We ran r2SCAN+rVV10 on Cs5NbS4F2 (space group Amm2) and found that its distance to the next valence band is 0.00 eV.

When C₉H₁₂BrNO₃S (space group P-1) is calculated with r2SCAN+rVV10, the distance to the next valence band is 0.00 eV.

When Cs₃KPo₂O₆ (space group P-3m1) is calculated with r2SCAN+rVV10, the distance to the next valence band is 0.00 eV.

When copper tantalum sulfide (space group Pmn2₁) is calculated with r2SCAN meta-GGA, the distance to the next valence band is 0.44 eV.

When Na5PS4Cl2 (space group Amm2) is calculated with r2SCAN meta-GGA, the distance to the next valence band is 0.19 eV.

We ran r2SCAN+rVV10 on Rb₂Zn₂Se₂S (space group C2/m) and found that its distance to the next valence band is 0.28 eV.

We ran r2SCAN+rVV10 on CsY2InS4 (space group P-6m2) and found that its distance to the next valence band is 0.91 eV.

When NH₄Li₂Be₂F₇ (space group Pnma) is calculated with r2SCAN meta-GGA, the distance to the next valence band is 0.00 eV.

When K₂SnAs₂S₆ (space group P-3) is calculated with r2SCAN+rVV10, the distance to the next valence band is 0.14 eV.

When Li₂MgHfSe₄ (space group P2/m) is calculated with r2SCAN meta-GGA, the distance to the next valence band is 0.00 eV.

We ran r2SCAN meta-GGA on Cs₃YTa₂O₈ (space group P-3m1) and found that its distance to the next valence band is 0.00 eV.

When zirconium(IV) molybdate (space group P-3m1) is calculated with r2SCAN meta-GGA, the distance to the next valence band is 0.00 eV.

When ammonium fluoride-III is calculated with r2SCAN+rVV10, the distance to the next valence band is 0.00 eV.

When LaZnSbO (space group R-3m) is calculated with r2SCAN meta-GGA, the distance to the next valence band is 0.00 eV.

We ran r2SCAN+rVV10 on C5H18B9N (space group P-1) and found that its distance to the next valence band is 0.00 eV.

When Ba2(BO3)Br (space group P-3m1) is calculated with r2SCAN meta-GGA, the distance to the next valence band is 0.17 eV.

When C9H9ClN4O (space group P-1) is calculated with r2SCAN+rVV10, the distance to the next valence band is 0.00 eV.

We ran r2SCAN+rVV10 on AgIn₂PSe₂ (space group I-4m2) and found that its distance to the next valence band is 0.00 eV.

We ran r2SCAN+rVV10 on PaHSe₂ (space group R3m) and found that its distance to the next valence band is 0.46 eV.

When C₈H₁₂Br₄ (space group P2₁/c) is calculated with r2SCAN+rVV10, the distance to the next valence band is 0.00 eV.

When Pb₂Te₃ (space group C2/c) is calculated with r2SCAN+rVV10, the distance to the next valence band is 0.00 eV.

When Li₂HgZnCl₆ (space group R3) is calculated with r2SCAN meta-GGA, the distance to the next valence band is 0.00 eV.

When RaYF₅ (space group C2/c) is calculated with r2SCAN meta-GGA, the distance to the next valence band is 0.00 eV.

We ran r2SCAN+rVV10 on CaGa2Se4 (space group I422) and found that its distance to the next valence band is 0.07 eV.

When Y4N2S3 (space group Pnnm) is calculated with r2SCAN meta-GGA, the distance to the next valence band is 0.00 eV.

We ran r2SCAN meta-GGA on tribarium tungstate (space group Fm-3m) and found that its distance to the next valence band is 0.00 eV.

We ran r2SCAN+rVV10 on elemental fluorine (space group Cmce) and found that its distance to the next valence band is 0.00 eV.

We ran r2SCAN meta-GGA on Cs₃SrCa₂F₉ (space group P-3m1) and found that its distance to the next valence band is 0.00 eV.

We ran r2SCAN meta-GGA on AgAuF3 (space group P21/c) and found that its distance to the next valence band is 0.00 eV.

When C12H19NO3 (space group P1) is calculated with r2SCAN+rVV10, the distance to the next valence band is 0.06 eV.

We ran r2SCAN meta-GGA on TlBi₂ScO₆ (space group R3) and found that its distance to the next valence band is 0.02 eV.

We ran r2SCAN+rVV10 on lanthanum sulfochloride (space group P4/nmm) and found that its distance to the next valence band is 0.00 eV.